DFT results

SrBi2O4 (C2/m), Zr_{Bi} (site 2 of 2), substituted fraction x = 1/8; r²SCAN (remark: doubtful: differences from other cells or methods may come from unequal k-meshes, smearings or other settings); largest spin moment on one atom 0.127 μB
CN (Pnnm), Be_{N}, 6.25% Be doping; GGA-PBEsol (remark: doubtful: the moment doesn't fit the electron count, so bands are partly filled on this k-mesh); net spin moment of the cell 0.874 μB; largest spin moment on one atom 0.147 μB
TiCoNi2Al4 (P4/mmm), neutral Al vacancy, 32-atom cell; HSE06; density of states within about 0.4 eV of the Fermi level 0.320 states/eV per atom
Sn2S3, freestanding sheet; TASK; electron affinity 4.20 eV
Hf4O (Pm-3m), Zr_{Hf} (14-fold site), substituted fraction x = 1/32; r2SCAN+D3(BJ)+SOC (remark: doubtful: it includes the strain energy of another functional's geometry); substitution energy -0.13 eV
TlO3Cl (R3m), neutral Tl vacancy, 35-atom cell, from the pure elements; GGA-PBEsol; defect formation energy 2.71 eV
rock-salt NbC (Fm-3m), Mn_{Nb}, substituted fraction x = 1/16; GGA-PBEsol; density of states within about 0.4 eV of the Fermi level 0.411 states/eV per atom; spin polarisation near the Fermi level 5.81 %; largest spin moment on one atom 2.328 μB
In6TeS2Se3 (Cm), freestanding sheet, 1L nanosheet; r2SCAN+D3(BJ); hole mass (harmonic mean over directions) 0.316 m_e
(10-10) La3Pt2CuIn3 surface (P-62m), 6.7-Å-thick slab; GGA-PBEsol; surface energy 1.22 J/m2
(100) SrYSb surface (I4/mmm), 9.5-Å-thick slab; r²SCAN; surface energy 0.76 J/m2
Hf2ZrNbN4 (P-6m2); HSE06; density of states within about 0.4 eV of the Fermi level 0.282 states/eV per atom
MgRh2NiN (P4/mmm); r²SCAN; lattice constant a 4.076 Å; lattice constant c 3.711 Å
LiScTi2O6 (Pmc21), neutral Ti_{Sc}, simulation box of 40 atoms; HSE06; mean outward shift of the defect site's first shell of neighbours -0.029 Å; largest shift of a host atom 0.055 Å
Ba2Pt2Al (R-3m); LDA; density of states within about 0.2 eV of the Fermi level 0.697 states/eV per atom
EuPtGe (P213), (001) surface, 12.9 Å film; HSE06; work function 3.67 eV
Zr4Sn2CN (P-3m1), (11-20) surface, 5.0 Å film; r²SCAN; surface energy 1.73 J/m2
TiAl6 (C2/m); TM; density of states within about 0.2 eV of the Fermi level 0.672 states/eV per atom
Nb3Cd2 (Fmmm); GGA-PBEsol; volume 18.7 Å³/atom
6H-Ba4Ta2O9 (P63/m), Bi_{Ba} (site 3 of 3), substituted fraction x = 1/8; GGA-PBEsol; net spin moment of the cell 1 μB; largest spin moment on one atom 0.377 μB
ε-Ti2N (P42/mnm), (110) surface, 13.9 Å film; GGA-PBEsol; surface energy 2.70 J/m2
(100) Ni4Cu3Al surface (I4/mmm), 5.4-Å-thick slab; N12 (remark: doubtful: it includes the strain energy of another functional's geometry); surface energy 2.06 J/m2
La2NTe (Cccm), neutral N_{i}, simulation box of 32 atoms; BLYP; density of states within about 0.4 eV of the Fermi level 0.436 states/eV per atom
TaWMo4Al2 (R-3m), (11-20) surface, 11.1 Å film; SOGGA (remark: doubtful); density of states within about 0.2 eV of the Fermi level 1.004 states/eV per atom
TiFeCuAl (F-43m), neutral Cu_{Fe}, 32-atom supercell, elemental reference states; PET-OMat-S (machine-learned potential); defect formation energy -0.21 eV